BiCuCl4 [P21/c], (100) surface / DFT-r2SCAN / surface formation energy: 0.1 J/m^2